DFT results

* cubic TiCu3S4 (space group P-43m, #215), substitutional selenium on the sulfur site (SeS), sublattice concentration 1/16: SOGGA ΔE_sub 0.2 eV
* monoclinic Ga4NP2As (space group Cm, #8), substitutional tellurium on the phosphorus site (TeP) (site 2 of 2), sublattice concentration 1/8: TM (remark: doubtful: it includes the strain energy of another functional's geometry) ΔE_sub 1.0 eV
* CdGeP2 chalcopyrite, substitutional fluorine on the phosphorus site (FP), sublattice concentration 1/16: PBEsol ΔE_sub -1.3 eV
* triclinic In2SiO5 (space group P-1, #2), substitutional gallium on the indium site (GaIn) (site 4 of 4), sublattice concentration 1/8: SevenNet-0 (machine-learned potential) ΔE_sub -0.4 eV
* orthorhombic Sr2Pt3NiAl4 (space group C222, #21), substitutional hafnium on the strontium site (HfSr), sublattice concentration 1/6: PBEsol ΔE_sub 1.0 eV
* tetragonal Hf2Ge (space group I4/mcm, #140), substitutional palladium on the hafnium site (PdHf), sublattice concentration 1/16: r2SCAN+rVV10 ΔE_sub 1.6 eV
* trigonal Nb3W2Mo4 (space group P-3m1, #164), substitutional silver on the molybdenum site (AgMo) (next to 4 Nb and 4 W), sublattice concentration 1/16: r²SCAN ΔE_sub 2.3 eV
* rhombohedral Sb4Te3 (space group R-3m, #166), substitutional vanadium on the antimony site (6-fold site), sublattice concentration 1/16: HSE06 (remark: doubtful: it includes the strain energy of another functional's geometry) ΔE_sub -1.9 eV
* hexagonal Y5NiPb3 (space group P63/mcm, #193), substitutional cobalt on the nickel site (CoNi), sublattice concentration 1/4: MACE-MPA-0 (machine-learned potential) ΔE_sub 0.5 eV
* rhombohedral Hf2CSb (space group R-3m, #166), substitutional phosphorus on the carbon site (PC), sublattice concentration 1/7: BEEF-vdW (remark: doubtful: it includes the strain energy of another functional's geometry) ΔE_sub 0.1 eV
* tetragonal Ti2Ge (space group I4/mcm, #140), substitutional indium on the germanium site (InGe), sublattice concentration 1/8: HSE06 ΔE_sub 2.5 eV
* WRu12 (space group Im-3), Mn substituting for Ru, 1 in 24: r²SCAN ΔE_sub -0.3 eV